At the rev-vdW-DF2 level, layer of N adatoms on the (100) surface of Ir (A = 1.19 nm²) (remark: the surface itself rearranges) shows an eΦ at an adsorbate coverage of 8.4 per nm² of 5.80 eV, a mean Bader partial charge summed over each adsorbate, at 8.4 adsorbates per square nanometer of -0.76 e, an eΦ at an adsorbate coverage of 10.1 per nm² of 5.87 eV, a mean Bader partial charge summed over each adsorbate, at 10.1 adsorbates per square nanometer of -0.73 e, an eΦ at an adsorbate coverage of 11.8 per nm² of 6.06 eV and a mean Bader partial charge summed over each adsorbate, at 11.8 adsorbates per square nanometer of -0.71 e.